SrRh<sub>2</sub>O<sub>6</sub> (P-31m), neutral strontium interstitial, 27-atom cell, from the pure elements | WC (remark: doubtful: it includes the strain energy of another functional's geometry) | formation energy: -4.5 eV
WMo<sub>3</sub>Se<sub>8</sub> (P-6m2), scandium dopant on a tungsten site, 1 in 4 | M06-SX | calculated gap between filled and empty levels: 0.000 eV | net spin moment of the cell: 1 μB | largest spin moment on one atom: 0.227 μB